Ca2Ir2InSn3 (space group Cm, monoclinic) was studied in hybrid DFT (HSE06), where its mean density of states in a window of roughly ±0.4 eV centred on EF equals 0.321 states/eV per atom.
Within DFT (r2SCAN), KZn4Bi3 (space group R-3m) is found to have a mean density of states in a window of roughly ±0.4 eV centred on EF of 0.161 states/eV per atom.
A selenium-on-sulfur substitution (Se(S)) (site 1 of 2) in Zr3S2Te4 (space group P3m1, trigonal) (12.5% Se doping) was studied in v2-sregTM (remark: doubtful: the k-mesh, or the interpolation on it, may be too coarse), where its mean density of states in a window of roughly ±0.4 eV centred on EF equals 0.243 states/eV per atom.
Pd substituting for Cu in CaCu2O3 (space group Pmmn) (1 in 16) was studied in BEEF-vdW, where its mean density of states in a window of roughly ±0.4 eV centred on EF equals 0.287 states/eV per atom.
ZrNi2Si2 (space group I4/mmm, tetragonal) was studied in MN12-SX, where its mean density of states in a window of roughly ±0.4 eV centred on EF equals 0.391 states/eV per atom.
A manganese-on-titanium substitution (Mn(Ti)) (site 1 of 2) in TaTi3C4 (space group Cmmm, orthorhombic) (on 1 of 12 sublattice sites) was studied in hybrid DFT (HSE06), where its mean density of states in a window of roughly ±0.4 eV centred on EF equals 0.181 states/eV per atom, its near-EF spin polarization equals -2.82 %, its total magnetic moment per cell equals 2.478 μ_B and its maximum local spin moment equals 2.854 μ_B.
Within HSE12, the neutral rhodium vacancy (V(Rh)) in Ti2Rh (space group Cmcm, orthorhombic) (36-atom supercell) is found to have a mean density of states in a window of roughly ±0.4 eV centred on EF of 0.467 states/eV per atom.
A nickel-on-copper substitution (Ni(Cu)) in Ti3CuAl2 (space group P2/m, monoclinic) (on 1 of 4 sublattice sites) was studied in DFT (LDA), where its mean density of states in a window of roughly ±0.4 eV centred on EF equals 0.999 states/eV per atom.
A neutral niobium-on-rhodium antisite (Nb(Rh)) (site 1 of 4) in Nb3Rh7 (space group P-1, triclinic) (30-atom supercell) was studied in DFT-PBEsol, where its mean density of states in a window of roughly ±0.4 eV centred on EF equals 0.724 states/eV per atom.
Within r²SCAN+SOC, the neutral indium vacancy (V(In)) (next to 6 Ag and 2 In) in Sr3Ag8In3 (space group C2/m, monoclinic) (28-atom supercell) is found to have a mean density of states in a window of roughly ±0.4 eV centred on EF of 0.417 states/eV per atom.
Within r²SCAN+SOC, a neutral copper-on-magnesium antisite (Cu(Mg)) in MgAu3Cu (space group C2/c, monoclinic) (30-atom supercell) is found to have a mean density of states in a window of roughly ±0.4 eV centred on EF of 0.289 states/eV per atom.
Within vdW-DF3-opt1, a scandium-on-arsenic substitution (Sc(As)) in Ag3AsO4 (space group P-43n, cubic) (on 1 of 4 sublattice sites) is found to have a mean density of states in a window of roughly ±0.4 eV centred on EF of 0.416 states/eV per atom.